DFT results

With PET-OMat-S (machine-learned potential), we obtain for a sheet of HfTiS2Se2 (+1% biaxial strain in its plane) an E_strain of 1.905 meV per atom and an average in-plane stress (tensile positive) of 0.802 N/m.